Calculated properties

## TaNi3 (space group Pm-3n)
PET-OMat-S (machine-learned potential) results
formation energy: -0.27 eV per atom

## Pb4SSe2Te (space group R3m), +3% biaxial strain in the (11-20) plane, other dimensions held
DFT-r2SCAN results
energy relative to the unstrained cell: 13.13 meV/atom
mean in-plane stress, positive in tension: 2.082 GPa

## Ti4Al3 (space group I4/mmm), on the lattice of V4Al3
MS0 results
calculated band gap: 0.00 eV

## Cs3Rb3H3Br2Cl (space group Cm)
DFT-PBEsol results
transverse speed of sound in a polycrystal: 1.372 km/s
elastic Debye temperature: 138.8 K